compound & system & method & remark & diffuseness 1 - p of electron scattering (share of drift momentum lost, 0 if specular) & added resistivity times thickness per surface of a thick film [μΩ cm nm] \\
\hline
bcc Mo(100) with 3.8 × 10¹⁴ atoms/cm² of randomly deposited Cl after a post-deposition anneal & mean of 2 samples, 159 Å² surface cell & PBEsol + Boltzmann transport & the same calculation in r2SCAN missed its lab check; the bare face reconstructs in this cell & 0.745 & 9.12 \\